Crystal & Space group & Case & Theory & Work function [eV] \\
\hline
filled skutterudite Ru$_{4}$BaSb$_{12}$ & - & (100) slab, BaSb$_{4}$ termination above 4 Sb & r²SCAN & 4.0 \\
LaMg4Cu & P-62m & (10-10) surface, ending in La over Mg & r²SCAN & 2.9 \\
tetragonal Mg-V-Rh-Ir compound MgVRhIr & P4mm, #99 & (001) slab, Mg termination above Rh & r²SCAN & 3.5 \\
tetragonal LaIrAs (lanthanum iridium arsenide) & I4$_{1}$md, #109 & (001) slab, Ir termination above As & r²SCAN & 4.7 \\
orthorhombic Sr-Mg-In compound Sr$_{3}$Mg$_{4}$In$_{4}$ & Immm, #71 & (100) slab, Sr$_{3}$Mg$_{4}$In$_{4}$ termination above Sr$_{3}$Mg$_{4}$In$_{4}$ & r²SCAN & 3.5 \\
tetragonal Fe$_{5}$SiB$_{2}$ & I4/mcm, #140 & (001) slab, 2 Fe termination above FeB$_{2}$ & r²SCAN & 4.2 \\
tetragonal La-Mg-In compound La$_{12}$MgIn$_{3}$ & P4/mmm, #123 & (001) slab, LaIn termination above 2 La, LaIn, 2 La and LaIn & r²SCAN & 2.7 \\
orthorhombic TaSi (tantalum silicide) & Immm, #71 & (011) slab, Si termination above Ta & r²SCAN & 4.6 \\
RuGa3 & P42/mnm & (111) surface, ending in half a plane of Ga over Ga & r²SCAN & 4.4 \\
MgPd4Au3 & I4/mmm & (101) surface, ending in half a plane of Au over Pd, Au, Pd and Mg & r²SCAN & 5.0 \\
monoclinic La$_{6}$As$_{3}$PS$_{2}$ & C2/m, #12 & (001) slab, a half-occupied layer of As termination above La and S & r2SCAN+rVV10 & 2.9 \\
tetragonal SrMnRhGe$_{2}$ (strontium manganese rhodium germanide) & I-4m2, #119 & (101) slab, Sr termination above Rh and Ge & r²SCAN & 2.1 \\